We ran AM05 on a neutral Si-on-Sn antisite defect in GeSi2Sn (space group P-4m2) (32-atom supercell, elemental reference states) (remark: doubtful: it includes the strain energy of another functional's geometry) and found that its energy of formation is -0.34 eV.
When a neutral missing S atom in CoS2 (space group Pa-3) (cobalt-rich, 24 atoms/cell) is calculated with DFT-PBEsol, the energy of formation is 0.71 eV.
We ran MACE-MPA-0 (machine-learned potential) on a neutral missing In atom (site 3 of 3) in InN2Sc (space group Pmm2) (24-atom supercell, elemental reference states) and found that its energy of formation is 2.60 eV.
When a neutral missing S atom in Ba2CLi2S (space group P-6m2) (24-atom supercell, elemental reference states) is calculated with MS2 (remark: doubtful: it includes the strain energy of another functional's geometry), the energy of formation is 4.79 eV.
We ran MACE-MPA-0 (machine-learned potential) on a neutral Al vacancy (6-fold site) in InGaAl2O6 (space group Cm) (30-atom cell, from the pure elements) and found that its energy of formation is 11.88 eV.
When a neutral Sb-on-Al antisite (site 2 of 3) in Ga2Al3Sb4As (space group Cm) (30-atom cell, from the pure elements) is calculated with SevenNet-0 (machine-learned potential), the energy of formation is 1.05 eV.
We ran WC on a neutral Sn-on-In antisite defect in InPdSn (space group P3m1) (27-atom supercell, elemental reference states) (remark: doubtful: it includes the strain energy of another functional's geometry) and found that its energy of formation is -0.11 eV.
We ran PET-OMat-S (machine-learned potential) on a neutral missing Ni atom in NiSi2Ti (space group P4/mmm) (32-atom supercell, elemental reference states) and found that its energy of formation is 0.91 eV.
When a neutral Mo-on-W antisite defect in MoSe4W (space group P-6m2) ((0001) biaxial strain ε = +0.75%, 24-atom cell, relative to the pure elements) is calculated with optB88-vdW (remark: doubtful: it includes the strain energy of another functional's geometry), the energy of formation is -0.38 eV.
We ran rVV10 on the neutral H interstitial in alpha-OSn (32-atom supercell at -0.75% equibiaxial strain parallel to (001), O-rich growth conditions) (remark: doubtful: it includes the strain energy of another functional's geometry) and found that its energy of formation is 1.43 eV.
We ran DFT-PBE on a neutral native As interstitial in Al4As3P (space group Amm2) (64-atom supercell, elemental reference states) (remark: doubtful: it includes the strain energy of another functional's geometry) and found that its energy of formation is 3.52 eV.
We ran PBE+D3(BJ) on a neutral missing Se atom (site 1 of 3) in As2Se3 (space group C2/m) (selenium-rich, 30 atoms/cell) and found that its energy of formation is 1.57 eV.